DFT results

ferroelectric orthorhombic HfO2, interstitial Co, lowest-energy structure on the migration pathway by PBEsol (remark: not checked against measurements) → relaxation volume (charge +3, Fermi level at the valence band top) 14.1 Å³, relaxation volume (charge +3, Fermi level at the conduction band bottom) 19.6 Å³
S substituting for Al at the metastable form of the coincidence interface of RuAl(110) with O-terminated α-quartz SiO2(0001), lowest-energy site, one solute atom per 1.26 nm², 10:6 surface unit cell match, twist angle 0°, SiO2 strain 1.1% and -1% by r2SCAN (remark: an idealized interface, with no sites tried inside the SiO2; the partner has distorted; the clean interface may be only metastable; may not be fully relaxed; the host has moments that may be an artifact; the interface was relaxed in a higher electronic state) → shortest S-Ru distance from the solute 2.26 Å, shortest S-Al distance from the solute 2.52 Å, Bader charge of the S solute -0.80 e, Voronoi volume of the S solute 18.3 Å³
Si(100)-(2×1) with one OH and one H on each dimer, all OH on the same side of the dimer row, etch step (*Si)2(*SiH)Si(OH) + HF(g) + HF(g) → (*Si)(*SiH)SiF(OH) + *SiH + HF(g) (HF breaking the Si-Si back bond, with a second HF as the proton's relay), in-plane supercell area: 1.18 nm2 by r²SCAN+rVV10 (remark: this method missed its lab check on barriers) → activation barrier (from the adsorbed state) 1.62 eV, transition-state energy (relative to the separated reactants) 0.13 eV, reverse barrier (from the adsorbed products) 1.42 eV
non-crystalline In–Ga–Zn oxide with [In]:[Ga]:[Zn] = 2:1:1, Ga atom (bonded to 4 O; 2.73 Å from the defect) at an O vacancy holding one H (charge +1; as H on metal; the missing O was bonded to 1 In and 2 Ga; nearest metals Ga at 1.8 Å, In at 2.0 Å, Ga at 2.7 Å, Zn at 3.2 Å and In at 3.3 Å) by LAK on r²SCAN geometries (remark: such values missed their lab check; a learned potential made the glass) → quadrupole coupling C_Q of ⁷¹Ga -21.9 MHz
Y-substituted wurtzite AlN (41.7% cation-site substitution), zero pressure, single Al28Y20N48 SQS realization, uniform (no nucleation or domain walls) switching through the layered hexagonal structure by PBEsol (remark: not checked against measurements) → switching barrier 124.2 meV per formula unit, energy of the reversed state relative to the start, with the dopants left in place -8.7 meV per formula unit
MgO (space group Fm-3m), P dopant on an O site by HSE06 (remark: an unsure finite-size correction; the host's gap may be too narrow; not checked against measurements) → transition level above valence band (+5/+3) 1.68 eV, transition level below conduction band (+5/+3) 4.86 eV
N_O in amorphous In-Zn oxide (In:Zn = 5:1), O site, first coordination shell in the undefected structure: 2 Zn (1.87, 1.91 Å) + 1 In (2.03 Å) by r2SCAN (remark: a learned potential made the glass; not checked against measurements, and a related check on crystals missed; the RPA puts such levels lower in energy; one site in one model; in a larger cell the conduction band may take its electrons) → transition level below conduction band (+1/-1) -0.08 eV
amorphous Si2N2O substrate exposing 1.7 NH2, 3.4 OH and 3.4 NH sites per square nanometer, reaction Ru(tmm)(CO)3 → RuC7H6O3* (in which the surface's Si-N bond parts; Ru(tmm)(CO)3 = tricarbonyl(trimethylenemethane)ruthenium), 1.18 nm² periodic slab model by HSE06-D3(BJ)//r²SCAN+rVV10 (remark: not checked against measurements; its edge-sharing tetrahedra may be unusually reactive; one patch of a glass that a learned potential made; the slab has a lower form) → reaction energy (from the separated reactants to the adsorbed products) -0.70 eV
a-SiO2 (4.1 OH/nm²), surface O atom (bonded to Si, and to S of the adsorbate; accepting an H bond from O; 0.9 Å below the adsorbate-free surface's top heavy atom) beside reacted SO2 (inserted into a surface Si-O bond), surface coverage 0.69 nm⁻² by r²SCAN+rVV10 (remark: one small patch, and a learned potential made the glass; the surface is metastable, as it has a lower form; other products may be lower) → bond length O-Si 1.68 Å, bond length O-S (to the adsorbate) 1.63 Å, hydrogen-bond length from H to its acceptor (accepted from O) 2.00 Å
reaction in water in which peracetic acid oxidizes the Si–Si bond of SiH2(OH)–SiH2OH (a molecular model of silicon), explicit solvation by 3 further H2O, 1 mol/L etchant, a pathway other than the lowest identified, oxidation proceeding in one step by LC-ωPBE-D3(BJ)/SMD//B3LYP-D4 (remark: this method missed its lab check) → Gibbs energy barrier at 25 °C (largest rise from the reactants or any minimum reached first) 87.0 kJ/mol
wurtzite AlN, In dopant on an Al site, neutral point defects, number density 1·10²⁰ cm⁻³ by r²SCAN + T-matrix and Boltzmann transport (remark: this method missed its lab check) → mean phonon-defect scattering rate from the force-constant change alone (2 THz) 0.077 ns⁻¹, mean phonon-defect scattering rate from the force-constant change alone (3 THz) 0.49 ns⁻¹, mean phonon-defect scattering rate from the force-constant change alone (4 THz) 2.1 ns⁻¹, mean phonon-defect scattering rate from the force-constant change alone (6 THz) 39 ns⁻¹, mean phonon-defect scattering rate from the force-constant change alone (8 THz) 61 ns⁻¹, mean phonon-defect scattering rate from the force-constant change alone (12 THz) 21 ns⁻¹
antipolar orthorhombic (Pbca) ZrO2 with Co on 3.12% of the cation sites and compensating vacancies on 1.56% of the O sites, stress-free, one quasi-random Zr31CoO63 cell by r2SCAN (remark: not checked against measurements) → calculated band gap (counting any defect levels) 2.16 eV
amorphous In-Zn oxide (In:Zn = 1:5), O atom (bonded to 4 Zn; 2.98 Å from the defect) at interstitial H (charge -1; as H on metal; nearest metals Zn at 1.7 Å, Zn at 1.9 Å, Zn at 2.3 Å, Zn at 2.6 Å and Zn at 3.1 Å) by LAK on r²SCAN geometries (remark: such values missed their lab check; a learned potential made the glass; usually not the lowest form at this charge) → quadrupole coupling C_Q of ¹⁷O 2.44 MHz
Y-substituted wurtzite Al0.67Sc0.33N (8.33% cation-site substitution), (0001) epitaxial film, +1% biaxial strain, alloy modeled by one Al28Sc16Y4N48 SQS, polarization reversal of 48 formula units along the lowest path found without constraints by HSE06 on r²SCAN+rVV10 geometries → calculated band gap (at the transition state) 3.49 eV
gas-phase dissociation InH(NH3)⁻ (in loosely held pieces) → In(NH3)⁻ (as loosely held pieces) + H by ωB97M-V//ωB97X-D3(BJ) (remark: not checked against measurements) → dissociation energy at 0 K 2.53 eV
TiB2 (space group P6/mmm), Co dopant on a B site by RPBE on r²SCAN geometries (remark: not checked against measurements; may not be converged with the cell's size) → solution energy (against bulk Co and bulk B) 3.68 eV
polar orthorhombic (Pca21) ZrO2 with Mg on 3.12% of the cation sites and compensating vacancies on 1.56% of the O sites, (111) film at +3% biaxial strain, one quasi-random Zr31MgO63 cell by r2SCAN (remark: not checked against measurements; the polar phase is strongly distorted) → mean static permittivity (at fixed strain) 33.1, static permittivity normal to the film (at fixed strain) 33.0, mean optical permittivity 4.92, static permittivity along the long axis a (at fixed strain) 22.1, static permittivity along b (at fixed strain) 36.2, static permittivity along the polar axis c (at fixed strain) 41.0
metathesis reaction WCl6 + AlI3 → WCl5I + AlClI2 in the gas phase by CCSD(T)//ωB97X-D3(BJ) (remark: not checked against measurements) → reaction enthalpy at 298 K -6.3 kJ/mol
gaseous C20H28N8Si (SMILES Cc1cc(C)n([Si](n2nc(C)cc2C)(n2nc(C)cc2C)n2nc(C)cc2C)n1), from the crystal with space group P-1, 4 formula units per primitive cell by rev-vdW-DF2 → dipole moment 0.02 D, mean Si-N bond length 1.741 Å
CH3C(CH)O(ads) on Ru(10-15) by rev-vdW-DF2 → net Bader charge on the adsorbate -0.73 e, work function change on adsorption (one adsorbate per 1.35 nm²) -0.35 eV, highest harmonic wavenumber of the adsorbate 3043 cm-1
monolayer puckered SnSe (free-standing) containing Ge_Sn by rev-vdW-DF2 → most stable charge with Fermi level in mid gap 0.00 e
GaN in the flat-layer P6_3/mmc-type hexagonal structure (planarity imposed), 25% of cation sites occupied by Sc, lattice-matched in plane to wurtzite (0001), biaxially strained by -2%, one SQS supercell (Ga36Sc12N48) by r2SCAN (remark: not checked against measurements) → energy relative to the wurtzite film 498.7 meV per formula unit
Cu2O(100) with 5.6×10¹⁴ cm⁻² bridging OH (copper native oxide model), RuO4 adsorbed, 1.43 nm² periodic slab model by transition-state theory on optB88-vdW//r²SCAN+rVV10 (remark: not checked against measurements; an electron probably moves on adsorption; its electronic state is in doubt) → Arrhenius activation energy of molecular desorption (250 °C) 1.58 eV, log10 of the rate constant of molecular desorption in s⁻¹ (150 °C) -2.9, log10 of the rate constant of molecular desorption in s⁻¹ (250 °C) 0.8, log10 of the rate constant of molecular desorption in s⁻¹ (350 °C) 3.2, log10 of the rate constant of molecular desorption in s⁻¹ (450 °C) 4.9
bare InN(10-10) surface, neutral Ga atom on In's site, 1.61 nm² simulation cell by r²SCAN+rVV10 → mean length of the Ga atom's bonds to the host (in the top atomic layer) 1.89 Å, mean length of the Ga atom's bonds to the host (in the second atomic layer) 1.96 Å, mean length of the Ga atom's bonds to the host (in the third atomic layer) 1.98 Å, mean length of the Ga atom's bonds to the host (in the fourth atomic layer) 1.98 Å, mean length of the Ga atom's bonds to the host (in the sixth atomic layer) 1.98 Å
amorphous InGaZnO4, Ga atom (bonded to 5 O; 3.93 Å from the defect) at an O vacancy (charge +2; the missing O was bonded to 3 In and 1 Ga; nearest metals Ga at 2.2 Å, In at 2.2 Å, In at 2.3 Å, In at 2.6 Å and Ga at 3.4 Å) by LAK on r²SCAN geometries (remark: such values missed their lab check; a learned potential made the glass) → quadrupole coupling C_Q of ⁷¹Ga 8.0 MHz
ZrN (space group Fm-3m), Co migration by the vacancy mechanism, on Zr's site, paired with a vacancy of Zr by PBEsol on r²SCAN geometries (remark: not checked against measurements) → solute-vacancy binding energy (positive if they attract) 0.12 eV
gaseous OsI2⁺, sextet, cation of: osmium diiodide by PBE0-D3(BJ)//ωB97X-D3(BJ) → electronic energy of the quartet relative to the sextet 0.27 eV
RhAl (space group Pm-3m), O diffusing interstitially, p(O2) = 1 bar, dilute-solution approximation, compound formation neglected by r²SCAN + harmonic transition-state theory (remark: not checked against measurements) → log10 of the permeability in atoms/(m s) (100 °C) 8.7, log10 of the permeability in atoms/(m s) (400 °C) 12.9, log10 of the permeability in atoms/(m s) (800 °C) 14.9
β-Si3N4(0001) with 6.0 NH2 and 6.0 NH per nm², band of the scissor of NH2 bonded to Si (6 modes per cell) at the reacting site after the step N-H* + MoF6 → N-MoF5* + HF, 1.5 nm² cell by PBEsol (remark: not checked against measurements; the product may have lower forms; rough, from few k-points) → infrared intensity (per cell, summed over both in-plane directions) 61 km/mol
non-crystalline In–Ga–Zn oxide with [In]:[Ga]:[Zn] = 3:2:1, O atom (bonded to 2 In and 1 Ga; to 2 In and 2 Ga without the defect; 2.56 Å from the defect) at an O vacancy (charge +2; the missing O was bonded to 4 In; nearest metals In at 2.4 Å, In at 2.6 Å, In at 2.6 Å, In at 2.7 Å and Ga at 3.8 Å) by HSE06 on r²SCAN geometries (remark: such values missed their lab check; a learned potential made the glass) → quadrupole coupling C_Q of ¹⁷O 4.97 MHz
otherwise H-covered Si(001)-2×1, with its top three layers of Ge, reaction Cl* + H* → HCl(g) (recombinative desorption) at neighbouring atoms of two dimers in one row (Ge-Cl and Ge-H), 2.36 nm² simulation cell by transition-state theory on HSE06-D3(BJ)//r²SCAN+rVV10 (remark: r2SCAN+rVV10 missed its lab check on barriers; its electronic state is in doubt; the saddle may be that of another motion) → log10 of the rate constant of crossing the barrier in s⁻¹ (400 °C) -4.5, log10 of the rate constant of crossing the barrier in s⁻¹ (600 °C) 0.0, log10 of the rate constant of crossing the barrier in s⁻¹ (800 °C) 2.8, log10 of the rate constant of crossing the barrier in s⁻¹ (1000 °C) 4.7
porous OSG (SiCOH) with CH3/Si = 2/3 (Si27C18O45H54 cell), reaction Si-CH3 + H2 → Si-H + CH4 of one molecule with one Si-CH3 bond, scission of one 1.83 Å bond chosen for its low-energy product, with 3 O and 1 C around the attacked silicon and 3 H and 1 Si around the leaving carbon, whose other bonds lie 110°, 110° and 111° from it by r²SCAN on r²SCAN+rVV10 geometries (remark: the same calculation in r2SCAN+rVV10 missed its lab check on reaction energies; the glass is a bond-switching model) → reaction energy (from the free gas and the empty glass, with the by-product removed to the gas, negative if favourable) -0.23 eV